ScCo2Al (Fm-3m, #225), fixed ScCo2Sn cell by HSE06 hybrid DFT (remark: doubtful) → lowest optical-branch frequency at the BZ center (negative for an imaginary mode) 130.2 1/cm
YNbO4 (P2/c, #13) by MACE-MPA-0+D3(BJ) (machine-learned potential) → lowest optical-branch frequency at the BZ center (negative for an imaginary mode) 134.7 1/cm
LaNi4Ag (F-43m, #216) by DFT (PBEsol) → lowest optical-branch frequency at the BZ center (negative for an imaginary mode) 109.2 1/cm
Ba2BiTaO6 (C2/m, #12), ε_biax = +3% in the (100) plane by r2SCAN meta-GGA → lowest optical-branch frequency at the BZ center (negative for an imaginary mode) -108.0 1/cm, ⟨ε∞⟩ 5.180, directionally averaged long-wavelength refractive index 2.276
IrCu8 (I4/mmm), -1.5% uniaxial strain along [110] by DFT (PBEsol) → lowest optical-branch frequency at the BZ center (negative for an imaginary mode) 125.6 1/cm
VB2 (R-3m), -1.6% uniaxial strain along [0001] by SevenNet-0 (machine-learned potential) → lowest optical-branch frequency at the BZ center (negative for an imaginary mode) 185.2 1/cm
Cu3Sn4 (C2/m, #12), shear strain of +2.25% between the [100] and [010] directions by PET-OMat-S (machine-learned potential) → lowest optical-branch frequency at the BZ center (negative for an imaginary mode) 48.74 1/cm
LaPdSi (P6_3/mmc, #194) by N12 → lowest optical-branch frequency at the BZ center (negative for an imaginary mode) 79.44 1/cm
MgSeO4 (I-4, #82) by DFT (PBEsol) → lowest optical-branch frequency at the BZ center (negative for an imaginary mode) 94.66 1/cm, ⟨ε∞⟩ 2.209, directionally averaged long-wavelength refractive index 1.486, refractive index difference ne − no 0.007
RbLaO2 (P6_3/mmc, #194) by MACE-MPA-0 (machine-learned potential) → lowest optical-branch frequency at the BZ center (negative for an imaginary mode) 37.18 1/cm
SrIrRhO6 (P312, #149) by DFT (PBEsol) → lowest optical-branch frequency at the BZ center (negative for an imaginary mode) 116.9 1/cm
LiCNS (R3m, #160) by r2SCAN meta-GGA → lowest optical-branch frequency at the BZ center (negative for an imaginary mode) 96.76 1/cm, ⟨ε∞⟩ 2.470, directionally averaged long-wavelength refractive index 1.572, refractive index difference ne − no 0.321